DFT results

1. Tl2CrTiCl6 in C2/m: r2SCAN maximum on-site magnetic moment 3.33 μB, saturation magnetisation μ_0M_s 0.00 T, energetic preference for ferromagnetism over the lowest-lying alternative ordering -107 meV per magnetic atom
2. GeAsS in P$\bar{3}$m1, no. 164: r2SCAN+D4 calculated energy gap 0.00 eV
3. CaU2N4 in P2/c: the learned potential PET-OMATPES, at its own relaxed structure and not DFT's volume of the structure optimised with an ML potential alone 17.44 Å^3/atom, E$_{form}$ (relaxed and evaluated with an ML potential) -1.506 eV/atom, ML-predicted energy above hull at the ML-relaxed geometry 110 meV atom⁻¹
4. Sc$_2$Hf$_6$Zr in Cmcm, no. 63: r2SCAN calculated energy gap 0.00 eV
5. LiBe4B3N6 in P-3m1: r2SCAN formation enthalpy -0.93 eV/atom
6. BaBe(BF$_4$)F$_3$ in R3m, no. 160: HSE06 calculated energy gap 9.38 eV
7. Rb2AgMnF6 in I4/mmm: r2SCAN+U magnetic moment 0.40 μB per atom
8. La$_2$NCl$_3$ in Ibam, no. 72: r2SCANh magnetic moment 0.00 μB per atom
9. La$_2$IrAu in P2$_1$/m, no. 11: r2SCAN reaction energy ΔE$_{rxn}$ for loss of La as the solid element 1.08 eV per La atom
10. Na$_2$SnBr$_6$ in P$\bar{3}$1m, no. 162: vdW-DF3-opt2 density ρ 3.85 g/cm3, energy relative to competing phases 10 meV atom⁻¹
11. NaBiS$_2$ in R$\bar{3}$m, no. 166: r2SCAN+rVV10 density ρ 5.23 g/cm3, energy relative to competing phases -95 meV atom⁻¹, cohesion energy 3.35 eV/atom
12. KGaTeO$_5$ in P$\bar{1}$, no. 2: r2SCAN density ρ 4.38 g/cm3, energy relative to competing phases 9 meV atom⁻¹, cohesion energy 4.13 eV/atom